compound, space group, method, effective mass of electrons in the (001) plane [mₑ], electron effective mass along the c axis [mₑ]
InGaAs2, I-42d, r2SCAN+rVV10, 0.039, 0.038